Simulation summary

At the transition-state theory on ωB97M-V//r²SCAN+rVV10 level, the reaction [CH3O3S]* + HfCp(NMe2)3 → NMe2* + [CH3O3S]Hf(C5H5)(NMe2)2 (HfCp(NMe2)3 = (cyclopentadienyl)tris(dimethylamido)hafnium) at a full inhibitor layer of methanesulfonic acid (bound by MeSO3H + OH* → CH3SO3* + H2O; 3.4 per nm²) on amorphous SiO2 with 4.1 OH per nm² (1.45 nm² cell, gas at 10 Pa) (remark: not checked against measurements; an unconfirmed saddle; one patch of a glass that a learned potential made; the slab has a lower form; with estimated vibrations) shows a log10 of the net turnover frequency in s⁻¹ at 150 °C, neglecting competing reactions of -10.9, a log10 of the net turnover frequency in s⁻¹ at 250 °C, neglecting competing reactions of -9.8 and a log10 of the net turnover frequency in s⁻¹ at 350 °C, neglecting competing reactions of -9.0.